Computed values

r2SCAN-D4//ωB97X-D3(BJ) run on the gas-phase dissociative electron attachment e⁻ + HfBr(NMe2)2 → Hf(NMe2)2 + Br⁻ (remark: not checked against measurements) finished: thermochemical threshold energy at 0 K = 1.62 eV